First-principles data

At the r2SCAN level, monoclinic Y2WMoC3 (space group Cm) shows a real part of the dielectric function at 633 nm of 3.5 and an optical dielectric constant (imaginary part, 633 nm) of 14.
According to r2SCAN, hexagonal diamond tin (space group P63/mmc) has a real part of the dielectric function at 633 nm of 22 and an optical dielectric constant (imaginary part, 633 nm) of 15.
According to r2SCAN, tetragonal LaAu2InAl (space group P4/nmm) has a real part of the dielectric function at 633 nm of -5.3 and an optical dielectric constant (imaginary part, 633 nm) of 15.
According to r2SCAN, Mn6Ni16Si7 G-phase has a real part of the dielectric function at 633 nm of -1.9 and an optical dielectric constant (imaginary part, 633 nm) of 23.
According to r2SCAN, YPd2Ga2 (space group I4/mmm) has a real part of the dielectric function at 633 nm of -11 and an optical dielectric constant (imaginary part, 633 nm) of 9.1.
At the r2SCAN level, Cu5Zn3 (space group P4/mmm) shows a real part of the dielectric function at 633 nm of -17 and an optical dielectric constant (imaginary part, 633 nm) of 1.7.
At the r2SCAN level, hexagonal magnesium metal (Mg) (space group P63/mmc) shows a real part of the dielectric function at 633 nm of -31 and an optical dielectric constant (imaginary part, 633 nm) of 8.2.
According to r2SCAN, monoclinic Ag2Au4Zn3 (space group C2/m) has a real part of the dielectric function at 633 nm of -17 and an optical dielectric constant (imaginary part, 633 nm) of 8.0.